Calculated properties

At the rev-vdW-DF2 level, the band of the torsion of OH bonded to Si (mixed with the bend of OH bonded to Si; the higher in wavenumber of 2 such; one mode per cell) at the reacting site after the step O-SiHCl2* + H2O → O-SiHCl(OH)* + HCl (earlier: SiHCl3 binds at O-H and loses Cl as HCl) on amorphous SiO2 with 4.1 OH/nm² (cell area 1.5 nm²) (remark: such values missed their lab check in r2SCAN+rVV10; one small patch, and a learned potential made the glass; the product may have lower forms) shows a harmonic wavenumber of 817 cm-1. At the RPBE at r2SCAN's lattice level, the N_i–Sb_Si pair in Si-I (charge +2, Cs symmetry, local vibrational mode: the highest of 2, mainly a stretch of Si-N) shows a harmonic wavenumber (64-site cell, one k-point) of 853 cm-1. According to r²SCAN, the N_i–Nb_Hf pair in monoclinic HfO2 (P2_1/c) (charge +2, C1 symmetry, local vibrational mode: the only one) (remark: its lab check passed, but had no case like this) has a harmonic wavenumber of 905 cm-1, a harmonic wavenumber (¹⁵N in place of ¹⁴N at the defect's N) of 890 cm-1 and a harmonic wavenumber (¹⁸O in place of ¹⁶O at an O 1.44 Å from the defect's N) of 890 cm-1. At the HSE06 at r2SCAN's lattice level, a defect pair of a hydrogen interstitial defect and vanadium on the silicon site in 4H-SiC (P6_3mc) (4H polytype, charge 0, Cs symmetry, local vibrational mode: the 3rd highest of 3, in a phonon gap) (remark: its lab check passed, but had no case like this) shows a harmonic wavenumber of 664 cm-1. At the r²SCAN level, Mg on Zn's site in wurtzite ZnO (P63mc) (charge 0, C3v symmetry, local vibrational mode: the highest of 2, 2-fold degenerate, in a phonon gap) (remark: its lab check passed, but had no case like this) shows a harmonic wavenumber of 313 cm-1 and a harmonic wavenumber (²⁶Mg in place of ²⁴Mg at the defect's Mg) of 308 cm-1. At the PBEsol at r2SCAN's lattice level, interstitial H next to interstitial H in HfSiO4 (I41/amd) (charge -2, C2 symmetry, local vibrational mode: the 2nd highest of 4, shared by the defect's H and H) shows a harmonic wavenumber of 1985 cm-1. According to rev-vdW-DF2, the band of the Si-N stretch of NH2 bonded to Si (mixed with the motion of the slab's own bonds; one mode per cell) at the reacting site before the step N-H* + SiH3(NiPr2) → N-SiH3* + HNiPr2 on β-Si3N4(0001) with 6.0 NH2 and 6.0 NH per nm² (1.5 nm² cell) (remark: such values missed their lab check in r2SCAN+rVV10) has a harmonic wavenumber of 813 cm-1. According to HSE06 at r2SCAN's lattice, N on O's site in bixbyite In2O3 (Ia-3) (charge +2, C1 symmetry, local vibrational mode: the only one, mainly a stretch of O-N) (remark: its lab check passed, but had no case like this) has a harmonic wavenumber of 1063 cm-1. At the HSE06 level, Si on Ge's site next to Sn on Ge's site in diamond-cubic Ge (Fd-3m) (at the measured lattice, charge 0, C3v symmetry, local vibrational mode: the 2nd highest of 2, mainly a stretch of Sn-Si) shows a harmonic wavenumber (64-site cell, one k-point) of 371 cm-1. At the PBEsol level, the V_S–O_S pair in molybdenite (MoS2) (P6_3/mmc) (2H polytype, at the measured lattice, charge 0, C3v symmetry, local vibrational mode: the highest of 2) shows a harmonic wavenumber of 567 cm-1. According to PBEsol at r2SCAN's lattice, Al on Ga's site next to interstitial F in wurtzite GaN (P63mc) (charge +1, Cs symmetry, local vibrational mode: the 2nd highest of 7) (remark: may lie within the host's longitudinal optical band) has a harmonic wavenumber of 751 cm-1. At the rev-vdW-DF2 level, the band of the S-H stretch of SH bonded to Zn (mixed with the S-H stretch of SH2 bonded to Zn; the higher in wavenumber of 2 such; one mode per cell) on one-third dissociated H2S monolayer on zinc-blende ZnS(110) (one molecule per surface Zn, fragments SH and H) (cell area 1.2 nm²) shows a harmonic wavenumber of 2544 cm-1. At the r2SCAN+rVV10 level, the band of the Al-N stretch of NH bonded to Al and N (mixed with the skeletal bend at NH2 bonded to Al and N; one mode per cell) at the reacting site after the step N2H4(g) → N2H3* + H* (at two bonded surface atoms (bare Al and bare N)) on clean AlN(10-10) (cell area 1.2 nm²) (remark: the product may have lower forms) shows a harmonic wavenumber of 660 cm-1 and a harmonic wavenumber with D in place of H of 617 cm-1. At the PBEsol level, the band of the Mo-O stretch of O bonded to Al and Mo (mixed with the bend of OH bonded to Mo; one mode per cell) at the reacting site after the step O-MoF5* + H2O → O-MoF4(OH)* + HF (earlier: MoF6 binds at O-H and loses F as HF) on hydroxyl-terminated α-Al2O3(0001) (15.3 μ-OH/nm²) (cell area 1.4 nm²) (remark: such values missed their lab check in r2SCAN+rVV10; the product may have lower forms) shows a harmonic wavenumber of 871 cm-1. According to rev-vdW-DF2, the band of the skeletal bend at N bonded to two C and two Ru (mixed with the antisymmetric Ru-N stretch of N bonded to two C and two Ru; skeletal bend at Ru bonded to N and 9 Ru; the 2nd highest in wavenumber of 3 such; one mode per cell) at the reacting site before the step NMe2* + H* → HNMe2 (earlier: HNMe2 dissociates at a bond to H) on clean Ru(0001) (cell area 1.0 nm²) (remark: such values missed their lab check in r2SCAN+rVV10) has a harmonic wavenumber of 417 cm-1. At the ωB97X-D3(BJ) level, gaseous MnCl2 (name: manganese dichloride) shows a harmonic wavenumber (mode 1 of 4 in ascending order) of 79 cm-1, a harmonic wavenumber (mode 2 of 4 in ascending order) of 80 cm-1, a harmonic wavenumber (mode 3 of 4 in ascending order) of 339 cm-1 and a harmonic wavenumber (mode 4 of 4 in ascending order) of 490 cm-1.